DFT results

With HSE06//r2SCAN+rVV10, we obtain for HfO2(-111) in the monoclinic phase, hydroxylated, with 2.3 atop and 2.3 bridge-site OH per nm² and 3.1 OH per nm² exchanged for Cl (1.31 nm^2 surface supercell) a VBM position of the slab on the absolute vacuum scale of -7.83 eV and a lowest unoccupied state of the slab, referenced to the vacuum level of -2.30 eV.
Calculations on the etch step (*Ge)2(*GeH)Si(OH) + HCl(g) → (*Ge)2(*GeH)SiCl + H2O(g) (HCl replacing OH) on Si0.5Ge0.5(100) surface with OH on the Si atom and H on the Ge atom of every dimer, on alternating sides of the dimer row (at the Si atom initially bonded to one O (1.66 Å) and three Ge (2.39, 2.39, 2.46 Å), 1.66 Å bond cleaved, 1.22 nm² surface cell) with r2SCAN+rVV10 (remark: its k-points omit Γ, so the gap may be too wide; one random arrangement of the alloy) yield a slab valence band maximum (VBM) including surface states, relative to vacuum, before reaction of -4.73 eV, a vacuum-referenced lowest unoccupied eigenvalue of the slab prior to the step of -3.24 eV and a position of the slab's highest occupied electronic level after the step and loss of any gaseous product (vacuum level set to zero) of -4.90 eV.
With HSE06//r2SCAN+rVV10, we obtain for Si(111) with a full top-site H termination (one H per top Si atom) after adsorbing 2.6 HF per nm² (1.15 nm^2 surface supercell) (remark: a rebuilt layer, which a real surface needn't reach; r2SCAN+rVV10 missed its lab check on level shifts) a VBM position of the slab on the absolute vacuum scale of -5.73 eV and a lowest unoccupied state of the slab, referenced to the vacuum level of -3.92 eV.
With r2SCAN+rVV10, we obtain for the reaction O-AlEt2* + NH2 → O-AlEt(CH2CH2)* + NH3 (hydrogen abstraction by a radical; following O-H* + AlEt3 → O-AlEt2* + C2H6; the grafted Al is bonded to one O and one OH of the surface) on OH-terminated α-cristobalite SiO2(101) with 4.9 OH nm⁻² as single silanols (slab area 1.63 nm² per cell) a highest occupied orbital energy E_HOMO of the unreacted slab (vacuum level at zero) of -5.91 eV, a lowest unoccupied eigenvalue of the slab prior to the step (E_vac = 0) of -1.64 eV and a change in the supercell dipole moment along the outward surface normal from the pre-reaction surface to the TS of 0.34 e Å.
With r2SCAN+rVV10, we obtain for the reaction N-SiH3* + NH2 → N-SiH2* + NH3 (hydrogen abstraction by a radical; following N-H* + SiH3(NiPr2) → N-SiH3* + HNiPr2; the grafted Si is bonded to one NH of the surface) on β-Si3N4(0001) surface with 6.0 NH2/nm² and 6.0 NH/nm² (slab area 1.50 nm² per cell) a highest occupied orbital energy E_HOMO of the unreacted slab (vacuum level at zero) of -4.54 eV, a lowest unoccupied eigenvalue of the slab prior to the step (E_vac = 0) of -0.65 eV and a change in the supercell dipole moment along the outward surface normal from the pre-reaction surface to the TS of 0.17 e Å.
Calculations on a neutral Sn atom on Si's site in H-covered Si(001)-2×1, strained by −3.0% in its plane (2.22 nm² cell) with r2SCAN+rVV10 (remark: its k-points omit Γ, so the gap may be too wide) yield a highest occupied level of the slab (with Sn in the top atomic layer, relative to vacuum) of -4.87 eV, a lowest unoccupied level of the slab (with Sn in the top atomic layer, relative to vacuum) of -3.74 eV, a highest occupied level of the slab (with Sn in the second atomic layer, relative to vacuum) of -4.87 eV and a lowest unoccupied level of the slab (with Sn in the second atomic layer, relative to vacuum) of -3.74 eV.
With r2SCAN+rVV10, we obtain for the etch step (*Ge)(*GeH)2GeF + HF(g) + HF(g) → (*Ge)(*GeH)GeF2 + *GeH2 + HF(g) (HF breaking the Ge-Ge chain bond, with a second HF as the proton's relay) on (110)-oriented germanium in which every top surface atom carries one H atom (supercell cross-section 1.36 nm²) (remark: its k-points omit Γ, so the gap may be too wide) a slab valence band maximum (VBM) including surface states, relative to vacuum, before reaction of -5.18 eV, a vacuum-referenced lowest unoccupied eigenvalue of the slab prior to the step of -3.05 eV and a position of the slab's highest occupied electronic level after the step and loss of any gaseous product (vacuum level set to zero) of -5.28 eV.
Calculations on the reaction Al(CH3)3(g) → Al(CH3)2* + CH3* (dissociative adsorption; Al(CH3)2 goes to the Al rest atom and CH3 to the Al adatom) at an adatom and the nearest rest atom (bare Al and bare Al) on Al-adatom (2 × 2) structure of the clean AlN(0001) surface (slab area 1.00 nm² per cell) with r2SCAN+rVV10 (remark: its k-points omit Γ, so the gap may be too wide) yield a highest occupied orbital energy E_HOMO of the unreacted slab (vacuum level at zero) of -4.51 eV and a lowest unoccupied eigenvalue of the slab prior to the step (E_vac = 0) of -3.00 eV.
Calculations on initially bare GaAs(110), after adsorbing 8.9 Cl per nm² (1.35 nm² cell) with HSE06//r2SCAN+rVV10 (remark: a rebuilt layer, which a real surface needn't reach; r2SCAN+rVV10 missed its lab check on level shifts) yield a VBM position of the slab on the absolute vacuum scale of -6.40 eV and a lowest unoccupied state of the slab, referenced to the vacuum level of -4.69 eV.
With r2SCAN+rVV10, we obtain for a full inhibitor layer of hexanethiol (bound by HexSH + OH* → C6H13S* + H2O) on amorphous Al2O3 with 7.2 OH per 100 Å² of surface (in-plane cell area 1.11 nm², areal density of 4.5 molecules/nm²) (remark: one patch of a glass that a learned potential made; the slab has a lower form) a highest occupied Kohn-Sham eigenvalue of the slab, measured from the vacuum level of -5.29 eV and a vacuum-referenced conduction band minimum (CBM) of the slab of -2.16 eV.
Calculations on the reaction H(g) + NH2* → NH* + H2(g) (abstraction by a radical) at a surface C atom on 4H-SiC(000-1) passivated with hydrogen except at the sites involved (a neighbouring C is H-terminated, 0.98 nm² supercell) with r2SCAN+rVV10 (remark: its k-points omit Γ, so the gap may be too wide) yield a highest occupied orbital energy E_HOMO of the unreacted slab (vacuum level at zero) of -4.28 eV, a lowest unoccupied eigenvalue of the slab prior to the step (E_vac = 0) of -1.08 eV, an ε_HOMO of the product slab relative to the vacuum level after removal of any volatile product of -4.59 eV and a lowest unoccupied orbital energy of the slab on the vacuum scale after the step, once any gaseous product has left of -2.78 eV.
With r2SCAN+rVV10, we obtain for initially bare m-ZrO2(-111) at an oxygen replacement density of 3.0 nm⁻², with 2 Cl taking the place of each O (1.33 nm^2 surface supercell) a VBM position of the slab on the absolute vacuum scale of -7.68 eV and a lowest unoccupied state of the slab, referenced to the vacuum level of -4.16 eV.